DFT results

Ga2PN (P-4m2) by PBEsol+D3(BJ) => calculated VBM–CBM gap 0.0 eV
Sc2InAlO6 (R3), neutral In vacancy, 40-atom cell by DFT-LDA => calculated maximum gap around the Fermi energy 3.607 eV, calculated ε(lowest unoccupied) − ε(highest occupied) 0.267 eV
β-diantimony tetroxide(001) surface, 6.5 Å thick layer by r²SCAN => average nearest-neighbor distance 1.992 Å, film thickness t from the outermost nuclear positions 5.596 Å, shortest interatomic contact 1.945 Å
Al4GaInN6 (Cm) by GGA-PBEsol => volumetric mass density 4.586 g cm⁻³, average nearest-neighbor distance 1.911 Å, a 16.63 Å, lattice parameter b 3.180 Å, c 5.156 Å, interaxial angle β in the conventional cell 90.22 °
HfS4Sn (P2/m), freestanding sheet, 1 ML by HSE => ionization energy 7.2 eV
AgAuCd4Li2 (R3m), neutral lithium-on-silver antisite defect, supercell size: 32 atoms, reference: pure elements by TPSS (remark: doubtful: it includes the strain energy of another functional's geometry) => formation energy E_f -0.5 eV
MgO (Fm-3m), (001) surface, 12.8 Å film by rigid-ion Morse (force field) => surface energy γ 1.1 J m-2 [experiment: surface energy 1.2 J/m² ((001) face, extrapolated to 0 K)]
InLu2Pd2(100) surface (P4/mbm), 11.4 Å thick layer by optB88-vdW => average DOS within approximately ±0.2 eV of the Fermi level 0.568 states/eV per atom
reidite (zirconium orthosilicate), lutetium on the zirconium site, site fraction 1/4 by GGA-PBE => calculated maximum gap around the Fermi energy 4.052 eV, calculated ε(lowest unoccupied) − ε(highest occupied) 0.000 eV [experiment: undoped ZrSiO4 (phase not stated): band gap 6.5 eV]
B19′ NiTi by GGA-PBEsol => shortest interatomic contact 2.509 Å
silver(I,III) oxide (AgO) (P4_2/mmc), (101) surface, 11.1 Å thick layer by GGA-PBE => calculated VBM–CBM gap 0.0 eV [experiment: bulk AgO (monoclinic, P21/c): band gap 0.7 eV]
vacancy-ordered double perovskite Cs2SnCl6 (Fm-3m), (110) surface, 3.7 Å film by vdW-DF-cx (remark: doubtful: it includes the strain energy of another functional's geometry) => surface energy γ 0.2 J m-2
Al4Zr2C5 (R-3m) by GGA-PBEsol => average DOS within approximately ±0.4 eV of the Fermi level 0.152 states/eV per atom
C3HfTa2 (Immm), neutral tantalum monovacancy, calculated in a cell of 30 atoms by vdW-DF-C09 => average DOS within approximately ±0.4 eV of the Fermi level 0.237 states/eV per atom
AgCu2Ni3Sn2 (Cmmm), zinc on the copper site (next to 8 Ni and 4 Sn), 12.5% Zn doping by r²SCAN => average DOS within approximately ±0.4 eV of the Fermi level 0.447 states/eV per atom
TaSiAs (P4/nmm), (100) surface, 5.3 Å film by PET-OMAD-S (machine-learned potential) => surface energy γ 2.1 J m-2
CuInP2Se6 (P-31c) by PBE+D3 (remark: doubtful: it includes the strain energy of another functional's geometry) => E_f -0.2 eV per atom
O6Si2Sn (C2) by mBJ => calculated maximum gap around the Fermi energy 5.470 eV, calculated ε(lowest unoccupied) − ε(highest occupied) 5.470 eV
L12 TaCo3 (Pm-3m), (111) surface, 8.4 Å film by GGA-PBE => average nearest-neighbor distance 2.507 Å, film thickness t from the outermost nuclear positions 6.185 Å, shortest interatomic contact 2.503 Å
NaYS2 (R-3m), (11-20) surface, 8.0 Å film by optB88-vdW (remark: doubtful: it includes the strain energy of another functional's geometry) => surface energy γ 1.0 J m-2
ordered Sn0.5Ge1.5SiN4 (Imm2), neutral lithium interstitial, calculated in a cell of 28 atoms by r²SCAN => displacement d_max of the most displaced host atom 0.270 Å
β-gallium(II) sulfide by PBEsol+D3 => calculated maximum gap around the Fermi energy 1.351 eV, calculated ε(lowest unoccupied) − ε(highest occupied) 1.351 eV [experiment: band gap 2.5 eV]
Fe2GaN3 (Imm2) by GGA-PBE => average DOS within approximately ±0.2 eV of the Fermi level 0.563 states/eV per atom
SnSi3 (C2/m), (110) surface, 3.9 Å film, hydrogen-capped by GGA-PBEsol => surface energy referenced to the bulk and molecular H2 0.275 J m-2